Calculations on In2AlN3 in P-3m1 (+0.8% biaxial strain in the (0001) plane) with DFT (PBEsol) yield a softest optical mode frequency at q = 0 (negative if unstable) of 112.0 cm⁻¹, an average lattice thermal conductivity at 300 K of 6.566 W m-1 K-1, a κ_lat ⊥ c at 300 K of 6.235 W m-1 K-1, a lattice thermal conductivity in the c direction at 300 K of 7.227 W m-1 K-1 and an average lattice thermal conductivity of the isotopically pure crystal at 300 K of 6.569 W m-1 K-1.
Calculations on Mg₄InGaP₂N₈ in #6 with r²SCAN+D3(BJ)-ATM yield a calculated band gap of 2.7 eV.
Calculations on TaRhGe in #216 with MS-PBEl yield an E_form of -0.6 eV/atom.
Calculations on gamma′-tetranickel nitride (-2.4% biaxial strain parallel to (001)) with OFR2 yield a volume of 10 Å³/atom.